Ge2Pt2Sn in C2/m by DFT (r2SCAN) -> average interband ε₂ between 800 and 2500 nm 27
Ge6Pr2Zn3 in Cmcm by DFT (r2SCAN) -> average interband ε₂ between 800 and 2500 nm 27
LaN2Rh2Sr in P-4m2 by DFT (r2SCAN) -> average interband ε₂ between 800 and 2500 nm 13
CaAgAl6 in P4/mmm by DFT (r2SCAN) -> average interband ε₂ between 800 and 2500 nm 31
Ti2MoZn in P4/mmm by DFT (r2SCAN) -> average interband ε₂ between 800 and 2500 nm 36
CuNbPtZn in F-43m by DFT (r2SCAN) -> average interband ε₂ between 800 and 2500 nm 26
YZr2P3 in Immm by DFT (r2SCAN) -> average interband ε₂ between 800 and 2500 nm 15
P3SeTe4Y8 in R-3m by r²SCAN+rVV10 -> average interband ε₂ between 800 and 2500 nm 9.1
NiSbSr in C2/m by r²SCAN+rVV10 -> average interband ε₂ between 800 and 2500 nm 13
AlPt in C2/m by DFT (r2SCAN) -> average interband ε₂ between 800 and 2500 nm 17
CS4Se3Y8 in R-3m by DFT (r2SCAN) -> average interband ε₂ between 800 and 2500 nm 22
Ag3AlCa2Sn4 in P-4m2 by DFT (r2SCAN) -> average interband ε₂ between 800 and 2500 nm 16
Pt4Sc3Sn4 in Immm by DFT (r2SCAN) -> average interband ε₂ between 800 and 2500 nm 21
MgNbRh2 in I4/mmm by DFT (r2SCAN) -> average interband ε₂ between 800 and 2500 nm 30
CaIn2Sc in P4/mmm by DFT (r2SCAN) -> average interband ε₂ between 800 and 2500 nm 22
CaGe6Rh3 in Cmcm by DFT (r2SCAN) -> average interband ε₂ between 800 and 2500 nm 27
In5Mg8Rh in I-4 by DFT (r2SCAN) -> average interband ε₂ between 800 and 2500 nm 87
LaNiSi2 in Cmmm by DFT (r2SCAN) -> average interband ε₂ between 800 and 2500 nm 25
PaReAl2 in P21/m by DFT (r2SCAN) -> average interband ε₂ between 800 and 2500 nm 37
Zr2C (dizirconium carbide) in P-3m1 by DFT (r2SCAN) -> average interband ε₂ between 800 and 2500 nm 31
Ca2Cu2Ge2La in R-3m by r²SCAN+rVV10 -> average interband ε₂ between 800 and 2500 nm 24
CuIr4Ti5 in P4/mmm by DFT (r2SCAN) -> average interband ε₂ between 800 and 2500 nm 34
BaCuP2Pd in I-4m2 by DFT (r2SCAN) -> average interband ε₂ between 800 and 2500 nm 12
AuInPd2 in Pmma by DFT (r2SCAN) -> average interband ε₂ between 800 and 2500 nm 27